{"compound": "the reaction RuF5* → RuF4* + F* on Ru/Si-terminated CsCl-type RuSi(110) precovered with 10.3 F per nm²", "system": "0.97 nm² cell", "method": "optB88-vdW//rev-vdW-DF2", "remark": "the same calculation in rev-vdW-DF2 missed its lab check on clean surfaces' barriers; the layer has a lower arrangement that the search missed; the surface itself rearranges; counts from the reactant's rearranged layer; the top may be too high, as its layer is in a higher form than the reactant's; the search may have missed a lower arrangement of the layer; may include a further rebuilding of the surface; the layer is metastable; no saddle was found on the path", "E_top − E_top(clean surface) for the proposed reaction path, both vs. gas phase [eV]": 0.01}
{"compound": "dissociation of adsorbed Si2H6 into adsorbed SiH3SiH2 and H on CO-precovered Co/Si-terminated CoSi(100) (3.4 CO/nm²)", "system": "surface cell area 1.17 nm²", "method": "RPBE//rev-vdW-DF2", "remark": "no saddle was found on the path; the clean surface's value is doubtful", "E_top − E_top(clean surface) for the proposed reaction path, both vs. gas phase [eV]": -0.15}
{"compound": "Si2Cl6* → 2 SiCl3* step on the Si-terminated Mo3Si(110) surface at a precoverage of 3.0 N(CH3)2 per nm²", "system": "surface cell area 1.35 nm²", "method": "optB88-vdW//rev-vdW-DF2", "remark": "the same calculation in rev-vdW-DF2 missed its lab check on clean surfaces' barriers; the layer rearranges into a higher form than its reference, and a lower one may exist; no saddle was found on the path; it binds differently on the clean surface; the clean surface's value is doubtful", "E_top − E_top(clean surface) for the proposed reaction path, both vs. gas phase [eV]": 0.87}